{"compound": "SiO2 on Si0.75Ge0.25(001) with the in-plane lattice parameter of the Si0.75Ge0.25 fixed to that of Si", "system": "Si dangling bond (backed by two Si and one Ge, a centre of the Pb family) near the interface, 0.9 Å into the Si0.75Ge0.25 from interface 1, total charge 0, reaction: Si• + H2S → Si-SH + H", "method": "LC-ωPBE", "remark": "one path at one site in one model; the bonds that change differ from those named; the released atom ends up bonded, not free; an end point may not be fully relaxed; not checked against measurements", "ΔEIS vs. DB⁰ + H2S(g) [eV]": 0.68, "ΔETS vs. DB⁰ + H2S(g) [eV]": 1.40, "energy of the final state with respect to the neutral dangling bond plus free H2S [eV]": 0.23}